{"compound": "indium gallium oxide (amorphous, 1 In per 5 Ga)", "system": "O atom (bonded to 3 Ga; 3.04 Å from the defect) at an O vacancy (charge +2; the missing O was bonded to 4 Ga; nearest metals Ga at 2.1 Å, Ga at 2.3 Å, Ga at 2.4 Å, Ga at 2.7 Å and Ga at 3.1 Å)", "method": "HSE06 on r2SCAN geometries", "remark": "such values missed their lab check; a learned potential made the glass; includes a lasting rearrangement of the glass", "electric quadrupole coupling constant C_Q of the O-17 nucleus [MHz]": 5.54}
{"compound": "indium gallium oxide (amorphous, 1 In per 2 Ga)", "system": "O atom (bonded to 1 In and 2 Ga; 3.94 Å from the defect) at an O vacancy (charge +2; the missing O was bonded to 2 In and 2 Ga; nearest metals Ga at 2.3 Å, In at 2.4 Å, Ga at 2.4 Å, In at 2.4 Å and Ga at 3.3 Å)", "method": "DFT-r2SCAN", "remark": "such values missed their lab check; a learned potential made the glass", "electric quadrupole coupling constant C_Q of the O-17 nucleus [MHz]": 6.21, "ηQ": 0.58}
{"compound": "non-crystalline In–Ga–Zn oxide with [In]:[Ga]:[Zn] = 2:3:1", "system": "O atom (bonded to 1 In and 2 Ga; 2.98 Å from the defect) at an O vacancy (charge +2; the missing O was bonded to 1 In and 2 Ga; nearest metals Ga at 1.9 Å, Ga at 2.3 Å, In at 2.5 Å, In at 3.0 Å and Ga at 3.2 Å)", "method": "DFT-r2SCAN", "remark": "such values missed their lab check; a learned potential made the glass", "electric quadrupole coupling constant C_Q of the O-17 nucleus [MHz]": 5.78, "ηQ": 0.18}
{"compound": "indium zinc oxide (amorphous, 5 In per 1 Zn)", "system": "O atom (bonded to 4 In; 3.55 Å from the defect) at interstitial H (charge +1; as a hydroxyl; nearest metals In at 2.6 Å, In at 2.7 Å, In at 2.7 Å, In at 2.8 Å and In at 2.8 Å)", "method": "DFT-r2SCAN", "remark": "such values missed their lab check; a learned potential made the glass", "electric quadrupole coupling constant C_Q of the O-17 nucleus [MHz]": 1.43, "ηQ": 0.54}